HSE06 on r²SCAN geometries gives Si-site V at the Si-core Frank partial dislocation of vacancy character in SiC (silicon carbide) (space group P6₃mc) (4H polytype, Burgers vector 1/4[0001], line along ⟨11-20⟩, fault plane (0001), lowest core structure found, one defect per 12.3 Å of line) (remark: the same calculation in r2SCAN missed its lab check in Si) a binding energy to the dislocation (positive if they attract, charge 0) of 1.18 eV, a binding energy to the dislocation (positive if they attract, charge +1) of 1.12 eV and a binding energy to the dislocation (positive if they attract, charge -1) of 1.30 eV.